## Ga dangling bond (backed by three N) with added F near the interface of Al2SiO5 on GaN(0001), 0.8 Å into the GaN from its (0001) gallium-face interface with Al2SiO5 (interface 1)
DFT-r2SCAN results
remark: one site in one model; shallow levels aren't counted; a lower structure may be missing; the passivant also bonds to other atoms
sole stable charge state within the GaN band gap: 0.00 e

## N dangling bond (backed by three Ga) with added H near the interface of SiO2 on GaN(1-100), 0.9 angstroms inside the GaN from interface 2
DFT-HSE06 results
remark: one site in one model; shallow levels aren't counted; a lower structure may be missing
sole stable charge state within the GaN band gap: 0.00 e

## V_O near the HfO2/GaN(0001) interface, interface 1 between GaN (Ga face, (0001)) and amorphous HfO2, 2.5 Å into the HfO2, 3 Hf nearest neighbours
DFT-r2SCAN results
remark: one site in one model; shallow levels aren't counted; a lower structure may be missing
sole stable charge state within the GaN band gap: 2 e